First-principles data

Formula; Space group; Functional; Calculated E_g [eV]
CuSiF6·4H2O; P21/c; r2SCAN+rVV10; 1.98
SnMgLi2S4; I-4; r2SCAN; 3.01
CrLuO2; P2/c; HSE06; 0.44
OsSr2H6; Fm-3m; HSE06; 3.68
C20H15BrN2OS; P-1; HSE06; 3.49
Te2Se; R3m; HSE06; 0.76
TiCaTeO6; P312; HSE06; 4.29
UInCl6; R-3; HSE06; 2.36